Calculated properties

GW (G0W0 from PBE) run on InAlN2 (P3m1), on the lattice of GaAlN2 finished: theoretical bandgap energy = 2.71 eV; vs expt.: Al0.5In0.5N (alloy, wurtzite, P63mc): optical gap = 2.56 eV (film, sputtered on sapphire, degenerate n-type 10^20-10^21 cm-3, Burstein-Moss shifted)
PBEsol run on Mg4Se3Te (P3m1), uniaxial strain ε = +0.8% along [1-100] finished: static dielectric constant κ = 7.6